Crystal & Symmetry & System & Theory & Remark & Result \\
\hline
Mo8IrRuPt4Ni2 & Imm2 & - & PBEsol & - & DOS within ~0.4 eV of E_F 0.923 states/eV per atom; energy of mixing ΔE_mix (reference states: Mo4RuPt2Ni and Mo4IrPt2Ni, both in space group Amm2) 0.211 meV per atom \\
Ru9Ir5 & P3m1 & Cu substituting for Ir (site 2 of 5), 6.67% Cu & PBEsol & - & DOS within ~0.4 eV of E_F 0.888 states/eV per atom \\
PtTe2 & P-3m1 & Sn_Te center, 1 in every 18 substituted & AM05 & - & DOS within ~0.4 eV of E_F 0.383 states/eV per atom \\
Mo2AlC & R3m & Nb_Mo center (site 2 of 2), 1 in every 14 substituted & r2SCAN+rVV10 & - & DOS within ~0.4 eV of E_F 0.540 states/eV per atom \\
SrRu2Ge2 & I4/mmm & As substituting for Ge, 1 in 10 & r2SCAN & - & DOS within ~0.4 eV of E_F 0.466 states/eV per atom \\
Mg2InGa & P4/mmm & - & HSE06 & doubtful: differences from other cells or methods may come from unequal k-meshes, smearings or other settings & DOS within ~0.4 eV of E_F 0.306 states/eV per atom \\
V3Al & Fm-3m & neutral V-on-Al antisite, 32-atom cell & r2SCAN & doubtful: the average over energy may be far from the value at the Fermi level itself, and can even change the other way & DOS within ~0.4 eV of E_F 1.025 states/eV per atom \\
SnGeTe3 & Ima2 & - & HSE06 & doubtful: the cell isn't fully relaxed & DOS within ~0.4 eV of E_F 0.201 states/eV per atom \\